Computed values

compound; space group; case; functional; remark; result
LaAg2Al3; P6/mmm, hexagonal; hafnium on the lanthanum site, 1 in 9; DFT (PBEsol); doubtful; substitutional energy 2.24 eV
MgIn2Bi; P4/mmm, tetragonal; germanium on the indium site, 1 in 16; DFT (r2SCAN); doubtful: this method may have relaxed the cell to another structure than the given one; "c lattice constant 5.574 Å; average bond length at the dopant site (12 nearest neighbors) 3.283 Å; lattice volume change on a per-atom basis -0.642 %"
ZrSnS3Se; Pmn21, orthorhombic; -; rVV10; without LO-TO splitting; highest Γ-point phonon frequency 319 1/cm
As2SO; P-1; -; SCAN+rVV10; -; density of states within about 0.4 eV of the Fermi energy 0.111 states/eV per atom
Cu3AsTe4; Pmn21, orthorhombic; antimony on the arsenic site, 1 in 4; DFT (PBEsol); -; substitutional energy -0.11 eV
YHfGe; P4/nmm, tetragonal; zirconium on the hafnium site, 1 in 8; SevenNet-0 (machine-learned potential); -; substitutional energy -0.10 eV
PdNiP; -; (100) film, about 14 Å thick (on the ordered crystal's own axes), with Mn for the outermost Ni; hybrid DFT (HSE06); -; "density of states within about 0.2 eV of the Fermi energy 0.301 states/eV per atom; spin polarization near the Fermi level -2.89 %; max. atomic spin moment ms 3.730 Bohr magnetons"
Zr2AgSe4; I41/amd, tetragonal; -; DFT-LDA; -; density of states within about 0.4 eV of the Fermi energy 0.452 states/eV per atom